| Crystal | Symmetry | Case | Theory | Remark | Magnetic moment per atom [Bohr magnetons per atom] |
|---|---|---|---|---|---|
| Fe₃GaO₆ | R3, No. 146 | - | PBE+U | - | 1.50 |
| Mn3Sn | P63/mmc | - | RPBE | - | 1.29 |
| Zr2SnMoTe8 | P2/m | - | rVV10 | not the ground state | 0.07 |
| Ba2Mn2OSe2F2 | I4/mmm | (100) surface, 4.2 Å film | revTPSS | - | 1.11 |